First-principles data

r2SCAN meta-GGA run on Si [Pbam] finished: smallest silicon–silicon separation d_min = 2.32 Å
GW (G₀W₀@r2SCAN) run on Al₄CdAs₄Se [R3m] finished: theoretical band gap Eg = 2.62 eV
r2SCAN shifted to the HSE06 gap run on TiCaF₆ [R3̄] finished: ordinary refractive index at 589 nm = 1.47, refractive index nc at 589 nm = 1.48
r2SCAN meta-GGA run on NiCu₂Si [P4/mmm] finished: CIE 1976 lightness = 78, color coordinate a* = 3, CIELAB b* = 3, C* (CIELAB color) = 4
r2SCAN meta-GGA run on Na₃B₆O₁₀Br [Pnma] finished: bulk elastic modulus = 46 GPa
r2SCAN meta-GGA run on ScAsTe [Pnma] finished: CBM effective mass = 0.40 m0
r2SCAN meta-GGA run on AlGaZnTa [I4̄m2] finished: n(Ga 4p) per atom summed over filled states = 2.6, barycentre of the filled part of the Ga 4p band referenced to the Fermi energy = -3.38 eV, n(Al 3p) per atom summed over filled states = 2.2, barycentre of the filled part of the Al 3p band referenced to the Fermi energy = -3.99 eV
r2SCAN meta-GGA run on SrAl₂O₇B₂ [R32] finished: mean net atomic charge of Sr from Bader analysis = 1.69 e, mean net atomic charge of Al from Bader analysis = 2.58 e, mean net atomic charge of B from Bader analysis = 2.43 e, mean net atomic charge of O from Bader analysis = -1.67 e